Relaxed structures from a DFT study of CH3C(O)CHC(CH2)O adsorbed on Si-terminated IrSi(011) (axes b < a < c) precovered with 15.3 Si per nm²

They can include metastable forms and reference structures, such as a clean host or a free molecule. Learned potentials proposed many of the starting structures, and made any amorphous part.

A slab (C5H6Ir48O2Si72), relaxed in rev-vdW-DF2 with the first 48 atoms held:
133
Lattice="13.176 0 0 -5.5698 11.9409 0 0 0 27.5" pbc="T T F"
Si 6.923 2.416 6
Si -0.296 2.818 6
Si 2.237 5.401 6
Si 8.194 5.803 6
Si -2.449 8.386 6
Si 3.507 8.788 6
Si 6.04 11.371 6
Si -1.179 11.774 6
Ir 0.398 0.6 6.788
Ir 4.62 2.107 6.788
Ir 8.888 3.585 6.788
Ir -0.066 5.092 6.788
Ir 4.201 6.571 6.788
Ir 8.423 8.078 6.788
Ir -0.485 9.556 6.788
Ir 3.737 11.063 6.788
Ir 6.696 0.194 7.05
Ir 10.963 1.672 7.05
Ir 2.009 3.179 7.05
Ir 6.277 4.657 7.05
Ir -2.677 6.164 7.05
Ir 1.59 7.643 7.05
Ir 5.812 9.15 7.05
Ir -3.096 10.628 7.05
Si 2.703 0.961 7.837
Si 8.66 1.364 7.837
Si 11.193 3.947 7.837
Si 3.973 4.349 7.837
Si 6.506 6.932 7.837
Si -0.713 7.334 7.837
Si 1.82 9.917 7.837
Si 7.777 10.319 7.837
Si 12.434 0.724 8.916
Si 5.215 1.126 8.916
Si 7.747 3.709 8.916
Si 0.528 4.111 8.916
Si 3.061 6.694 8.916
Si 9.018 7.096 8.916
Si -1.625 9.68 8.916
Si 4.331 10.082 8.916
Ir 10.131 0.415 9.704
Ir 1.222 1.894 9.704
Ir 5.444 3.401 9.704
Ir 9.712 4.879 9.704
Ir 0.758 6.386 9.704
Ir 5.025 7.864 9.704
Ir -3.929 9.371 9.704
Ir 0.339 10.849 9.704
Ir -1.358 3.007 9.918
Ir 2.83 4.486 9.922
Ir 6.639 10.433 9.916
Ir 3.301 0.002 10.016
Ir 7.522 1.5 9.991
Ir 7.102 5.955 10.026
Ir -1.842 7.486 10.019
Ir 2.431 8.947 9.961
Si 9.495 2.679 10.624
Si 3.496 2.307 10.703
Si -1.187 5.278 10.707
Si 7.326 8.252 10.698
Si 0.173 8.608 10.713
Si 4.803 5.61 10.769
Si 2.625 11.208 10.757
Si -4.599 11.59 10.821
Si 0.155 1.982 11.789
Si 8.535 4.964 11.823
Si 1.358 5.43 11.814
Si 3.898 7.983 11.821
Si -0.828 10.944 11.842
Si 5.218 11.3 11.782
Si 6.017 2.445 11.86
Si -3.359 8.343 11.878
Ir 10.937 1.654 12.31
Ir 2.1 3.246 12.634
Ir 5.907 9.18 12.58
Ir 6.724 0.161 12.654
Ir 4.087 1.187 12.745
Ir -0.582 4.116 12.734
Ir -2.675 6.09 12.719
Ir 1.61 7.684 12.682
Ir -1.083 8.655 12.749
Ir -3.127 10.636 12.665
Ir 8.303 2.682 12.757
Ir 7.867 7.142 12.768
Ir 6.252 4.701 12.894
Ir 3.648 5.793 12.863
Ir 3.287 10.194 12.897
Ir 7.442 11.795 13.108
Si 9.141 0.528 13.488
Si 4.346 3.467 13.612
Si 10.334 3.752 13.557
Si -0.417 6.472 13.626
Si 8.17 9.461 13.634
Si 0.894 9.901 13.566
Si 1.848 1.038 13.702
Si 5.591 6.992 13.666
Si 12.135 1.69 14.362
Si 7.837 4.135 14.756
Si 5.076 9.416 14.848
Si 2.277 4.295 14.885
Si 2.032 6.749 14.891
Si 9.648 5.793 14.981
Si 6.516 0.35 15.077
Si -0.011 3.747 15.054
Si 2.732 8.99 15.123
Si -2.842 10.327 15.054
Si 4.461 1.445 15.243
Si -0.897 9.032 15.237
Si 8.293 1.854 15.35
Si 7.944 7.378 15.266
Si 5.764 5.007 15.399
Si 6.828 10.987 15.458
Si 10.509 2.491 15.779
Si 2.431 0.537 15.905
Si -0.121 6.91 16.014
Si 5.733 7.259 16.144
Si 4.108 3.574 16.221
Si 8.483 9.42 16.165
Si 0.955 10.195 16.174
Si -1.569 5.112 16.309
O 12.25 0.188 16.775
C -0.078 1.114 17.328
C 1.369 0.751 17.515
C 11.203 2.862 17.591
C -0.565 2.329 17.707
O -1.913 4.323 17.754
H -4.119 11.725 18.045
H 1.854 1.519 18.137
H 0.128 3.004 18.219
H 10.195 1.224 18.584
H 9.265 2.756 18.567
C 10.27 2.319 18.666
H 10.668 2.57 19.663

A slab (C5H6Ir48O2Si72), relaxed in rev-vdW-DF2 with the first 48 atoms held:
133
Lattice="13.176 0 0 -5.5698 11.9409 0 0 0 27.5" pbc="T T F"
Si 6.923 2.416 6
Si -0.296 2.818 6
Si 2.237 5.401 6
Si 8.194 5.803 6
Si -2.449 8.386 6
Si 3.507 8.788 6
Si 6.04 11.371 6
Si -1.179 11.774 6
Ir 0.398 0.6 6.788
Ir 4.62 2.107 6.788
Ir 8.888 3.585 6.788
Ir -0.066 5.092 6.788
Ir 4.201 6.571 6.788
Ir 8.423 8.078 6.788
Ir -0.485 9.556 6.788
Ir 3.737 11.063 6.788
Ir 6.696 0.194 7.05
Ir 10.963 1.672 7.05
Ir 2.009 3.179 7.05
Ir 6.277 4.657 7.05
Ir -2.677 6.164 7.05
Ir 1.59 7.643 7.05
Ir 5.812 9.15 7.05
Ir -3.096 10.628 7.05
Si 2.703 0.961 7.837
Si 8.66 1.364 7.837
Si 11.193 3.947 7.837
Si 3.973 4.349 7.837
Si 6.506 6.932 7.837
Si -0.713 7.334 7.837
Si 1.82 9.917 7.837
Si 7.777 10.319 7.837
Si 12.434 0.724 8.916
Si 5.215 1.126 8.916
Si 7.747 3.709 8.916
Si 0.528 4.111 8.916
Si 3.061 6.694 8.916
Si 9.018 7.096 8.916
Si -1.625 9.68 8.916
Si 4.331 10.082 8.916
Ir 10.131 0.415 9.704
Ir 1.222 1.894 9.704
Ir 5.444 3.401 9.704
Ir 9.712 4.879 9.704
Ir 0.758 6.386 9.704
Ir 5.025 7.864 9.704
Ir -3.929 9.371 9.704
Ir 0.339 10.849 9.704
Ir -1.379 2.97 9.925
Ir 2.833 4.498 9.939
Ir 3.312 0.004 10.012
Ir 7.53 1.503 9.989
Ir 7.108 5.965 10.034
Ir -1.835 7.496 10.003
Ir 2.428 8.94 9.961
Ir 6.644 10.453 9.95
Si 3.505 2.311 10.681
Si 9.5 2.665 10.685
Si -1.184 5.267 10.667
Si 4.821 5.62 10.732
Si 7.299 8.265 10.725
Si 0.187 8.593 10.729
Si -4.56 11.598 10.749
Si 2.618 11.214 10.762
Si 0.121 2.019 11.815
Si 8.518 4.961 11.821
Si 1.368 5.493 11.833
Si 3.909 8.021 11.823
Si -3.362 8.373 11.848
Si -0.821 10.948 11.837
Si 5.159 11.341 11.793
Si 6.044 2.444 11.863
Ir 10.98 1.687 12.492
Ir 2.057 3.256 12.612
Ir -2.707 6.137 12.581
Ir 6.715 0.183 12.656
Ir 4.071 1.195 12.708
Ir -0.563 4.238 12.651
Ir 5.862 9.216 12.656
Ir -3.109 10.634 12.67
Ir 8.353 2.701 12.825
Ir 3.668 5.784 12.774
Ir 7.848 7.184 12.819
Ir 1.649 7.715 12.783
Ir -1.08 8.645 12.755
Ir 6.261 4.687 12.867
Ir 3.243 10.218 12.886
Ir 7.451 11.74 12.884
Si 10.432 3.849 13.548
Si 9.126 0.519 13.579
Si 1.796 1.018 13.631
Si 4.305 3.484 13.569
Si -0.465 6.454 13.62
Si 8.184 9.48 13.621
Si 0.843 9.931 13.58
Si 5.569 6.968 13.652
Si 11.94 1.281 14.654
Si 7.813 4.124 14.758
Si 9.488 5.859 14.799
Si 2.062 4.134 14.869
Si 4.869 9.173 14.869
Si 1.746 6.552 14.972
Si 2.538 8.791 15.04
Si 6.498 0.311 15.093
Si -2.882 10.291 15.064
Si 6.58 10.795 15.144
Si 4.495 1.467 15.159
Si 7.875 7.46 15.344
Si -1.007 8.866 15.265
Si 8.269 1.825 15.422
Si 5.723 4.976 15.353
Si 0.068 3.088 15.627
Si 2.51 0.537 15.83
Si -1.91 4.461 15.855
Si 4.041 3.571 16.134
Si -0.437 6.615 16.073
Si 0.858 10.094 16.135
Si 5.678 7.19 16.194
Si 8.355 9.561 16.191
Si 10.442 2.259 16.314
O 0.126 2.47 17.293
C 1.932 0.972 17.675
C 0.512 1.3 17.764
O 10.63 1.454 17.818
H 2.557 1.853 17.906
H 4.289 10.904 18.199
H 2.215 0.112 18.297
C 12.749 0.391 18.29
C 11.361 0.468 18.315
H 7.599 11.427 18.729
C 4.974 11.332 18.951
H 5.594 10.532 19.37
H 4.342 11.762 19.744

A slab (C5H6Ir48O2Si72), relaxed in rev-vdW-DF2 with the first 48 atoms held:
133
Lattice="13.176 0 0 -5.5698 11.9409 0 0 0 27.5" pbc="T T F"
Si 6.923 2.416 6
Si -0.296 2.818 6
Si 2.237 5.401 6
Si 8.194 5.803 6
Si -2.449 8.386 6
Si 3.507 8.788 6
Si 6.04 11.371 6
Si -1.179 11.774 6
Ir 0.398 0.6 6.788
Ir 4.62 2.107 6.788
Ir 8.888 3.585 6.788
Ir -0.066 5.092 6.788
Ir 4.201 6.571 6.788
Ir 8.423 8.078 6.788
Ir -0.485 9.556 6.788
Ir 3.737 11.063 6.788
Ir 6.696 0.194 7.05
Ir 10.963 1.672 7.05
Ir 2.009 3.179 7.05
Ir 6.277 4.657 7.05
Ir -2.677 6.164 7.05
Ir 1.59 7.643 7.05
Ir 5.812 9.15 7.05
Ir -3.096 10.628 7.05
Si 2.703 0.961 7.837
Si 8.66 1.364 7.837
Si 11.193 3.947 7.837
Si 3.973 4.349 7.837
Si 6.506 6.932 7.837
Si -0.713 7.334 7.837
Si 1.82 9.917 7.837
Si 7.777 10.319 7.837
Si 12.434 0.724 8.916
Si 5.215 1.126 8.916
Si 7.747 3.709 8.916
Si 0.528 4.111 8.916
Si 3.061 6.694 8.916
Si 9.018 7.096 8.916
Si -1.625 9.68 8.916
Si 4.331 10.082 8.916
Ir 10.131 0.415 9.704
Ir 1.222 1.894 9.704
Ir 5.444 3.401 9.704
Ir 9.712 4.879 9.704
Ir 0.758 6.386 9.704
Ir 5.025 7.864 9.704
Ir -3.929 9.371 9.704
Ir 0.339 10.849 9.704
Ir -1.369 2.987 9.919
Ir 3.319 0.021 10.025
Ir 7.53 1.509 10.003
Ir 2.82 4.485 9.957
Ir 7.097 5.966 10.03
Ir -1.826 7.49 9.989
Ir 2.433 8.95 9.973
Ir 6.649 10.457 9.955
Si 3.485 2.322 10.719
Si 9.516 2.661 10.652
Si -1.148 5.244 10.737
Si 7.303 8.266 10.715
Si 0.183 8.601 10.726
Si -4.548 11.611 10.74
Si 4.806 5.614 10.758
Si 2.615 11.223 10.765
Si 0.152 2.069 11.805
Si 8.506 4.982 11.795
Si 1.357 5.488 11.848
Si 3.913 7.994 11.83
Si -3.353 8.391 11.836
Si -0.8 10.996 11.85
Si 5.169 11.335 11.79
Si 6.022 2.454 11.865
Ir 11.015 1.691 12.456
Ir -2.69 6.163 12.529
Ir 5.861 9.194 12.637
Ir 6.733 0.219 12.687
Ir -3.089 10.641 12.676
Ir 4.056 1.236 12.761
Ir 8.342 2.673 12.776
Ir 2.02 3.295 12.791
Ir 3.666 5.773 12.833
Ir 7.857 7.177 12.791
Ir 1.65 7.736 12.757
Ir -1.067 8.69 12.763
Ir 6.283 4.689 12.893
Ir 3.255 10.225 12.879
Ir 7.463 11.715 12.862
Ir -0.602 4.33 12.962
Si 10.312 3.867 13.394
Si 9.165 0.521 13.575
Si 4.352 3.492 13.639
Si 8.199 9.467 13.608
Si 0.862 9.967 13.585
Si 1.804 0.949 13.687
Si -0.411 6.588 13.668
Si 5.589 6.956 13.668
Si 12.06 1.252 14.6
Si 7.914 4.12 14.747
Si 0.502 3.112 14.798
Si 9.631 5.835 14.799
Si 4.964 9.162 14.888
Si 2.448 4.415 15.041
Si 1.849 6.718 14.988
Si 6.564 0.394 15.122
Si 2.62 8.926 15.063
Si -2.824 10.285 15.063
Si 4.515 1.479 15.227
Si 6.654 10.789 15.174
Si 7.959 7.424 15.302
Si -0.945 8.891 15.298
Si 8.441 1.853 15.436
Si 5.858 4.977 15.397
Si -1.562 4.593 15.551
Si 2.536 0.506 15.893
Si -0.29 6.694 16.134
Si 0.903 10.167 16.148
Si 10.724 2.396 16.2
Si 5.778 7.189 16.214
Si 8.426 9.522 16.174
Si 4.252 3.571 16.316
O 1.899 0.711 17.425
H 4.242 11.387 17.63
O 10.985 1.851 17.77
H 1.63 3.278 17.831
C 0.748 1.351 17.872
C 0.737 2.687 18.034
C 11.512 0.641 18.149
C 12.847 0.421 18.191
H -0.14 3.185 18.442
H 7.601 11.358 18.475
C 4.91 11.56 18.494
H 5.367 10.605 18.782
H 4.276 11.921 19.319

A slab (C5H6Ir48O2Si72), relaxed in rev-vdW-DF2 with the first 48 atoms held:
133
Lattice="13.176 0 0 -5.5698 11.9409 0 0 0 27.5" pbc="T T F"
Si 6.923 2.416 6
Si -0.296 2.818 6
Si 2.237 5.401 6
Si 8.194 5.803 6
Si -2.449 8.386 6
Si 3.507 8.788 6
Si 6.04 11.371 6
Si -1.179 11.774 6
Ir 0.398 0.6 6.788
Ir 4.62 2.107 6.788
Ir 8.888 3.585 6.788
Ir -0.066 5.092 6.788
Ir 4.201 6.571 6.788
Ir 8.423 8.078 6.788
Ir -0.485 9.556 6.788
Ir 3.737 11.063 6.788
Ir 6.696 0.194 7.05
Ir 10.963 1.672 7.05
Ir 2.009 3.179 7.05
Ir 6.277 4.657 7.05
Ir -2.677 6.164 7.05
Ir 1.59 7.643 7.05
Ir 5.812 9.15 7.05
Ir -3.096 10.628 7.05
Si 2.703 0.961 7.837
Si 8.66 1.364 7.837
Si 11.193 3.947 7.837
Si 3.973 4.349 7.837
Si 6.506 6.932 7.837
Si -0.713 7.334 7.837
Si 1.82 9.917 7.837
Si 7.777 10.319 7.837
Si 12.434 0.724 8.916
Si 5.215 1.126 8.916
Si 7.747 3.709 8.916
Si 0.528 4.111 8.916
Si 3.061 6.694 8.916
Si 9.018 7.096 8.916
Si -1.625 9.68 8.916
Si 4.331 10.082 8.916
Ir 10.131 0.415 9.704
Ir 1.222 1.894 9.704
Ir 5.444 3.401 9.704
Ir 9.712 4.879 9.704
Ir 0.758 6.386 9.704
Ir 5.025 7.864 9.704
Ir -3.929 9.371 9.704
Ir 0.339 10.849 9.704
Ir -1.364 2.996 9.949
Ir 3.319 0.025 10.027
Ir 7.528 1.507 9.996
Ir 2.826 4.489 9.95
Ir 7.102 5.974 10.039
Ir -1.829 7.486 10.002
Ir 2.448 8.961 9.981
Ir 6.652 10.458 9.989
Si 9.513 2.662 10.641
Si 3.49 2.322 10.708
Si 7.283 8.272 10.746
Si 0.185 8.612 10.71
Si -4.547 11.622 10.743
Si -1.149 5.252 10.765
Si 4.809 5.621 10.767
Si 2.607 11.234 10.754
Si 0.152 2.066 11.816
Si 8.527 4.999 11.8
Si 1.377 5.486 11.835
Si -3.346 8.386 11.834
Si -0.806 10.991 11.838
Si 5.155 11.325 11.794
Si 6.029 2.456 11.852
Si 3.973 8.021 11.855
Ir 11.002 1.693 12.499
Ir -2.673 6.168 12.6
Ir 6.702 0.215 12.658
Ir 2.051 3.294 12.72
Ir 1.659 7.73 12.702
Ir -3.094 10.654 12.667
Ir 4.047 1.24 12.766
Ir 8.335 2.652 12.764
Ir 7.871 7.187 12.813
Ir -1.065 8.684 12.752
Ir 5.881 9.243 12.802
Ir 6.312 4.682 12.885
Ir 3.695 5.787 12.866
Ir 3.232 10.227 12.854
Ir 7.467 11.761 12.89
Ir -0.57 4.331 13.019
Si 10.313 3.869 13.354
Si 9.145 0.503 13.614
Si 4.378 3.496 13.613
Si 8.231 9.473 13.607
Si 0.859 9.964 13.556
Si 1.801 0.957 13.731
Si -0.347 6.615 13.662
Si 5.622 6.923 13.702
Si 11.751 1.019 14.638
Si 0.751 3.256 14.737
Si 8.073 3.943 14.816
Si 9.69 5.794 14.878
Si 1.914 6.827 14.964
Si -2.828 10.257 15.042
Si 6.492 0.379 15.078
Si 2.627 4.577 15.054
Si 4.995 8.936 15.087
Si 2.662 9.025 15.058
Si 6.58 10.64 15.107
Si 4.48 1.493 15.214
Si 8.003 7.393 15.31
Si -0.946 8.852 15.279
Si 6.012 4.851 15.356
Si 8.415 1.664 15.536
Si -1.395 4.738 15.478
Si 2.582 0.446 15.938
Si 0.872 10.172 16.136
Si -0.172 6.726 16.177
Si 8.431 9.51 16.186
Si 4.338 3.574 16.336
Si 5.89 7.013 16.305
Si -1.016 2.572 16.401
O 0.401 2.328 17.413
O 11.087 1.91 17.644
C 2.02 0.681 17.819
C 0.619 1.094 17.86
H 3.998 11.664 17.951
C 11.402 0.759 18.221
H 2.675 1.492 18.178
C 12.714 0.291 18.255
H -3.354 11.683 18.355
H 7.344 11.24 18.655
C 10.248 0 18.776
H 5 11.031 19.297
H 9.67 0.638 19.461
